{"compound": "Hg2Be2SeTe3", "space_group": "#156", "method": "DFT-LDA", "theoretical electronic band gap [eV]": 0.00}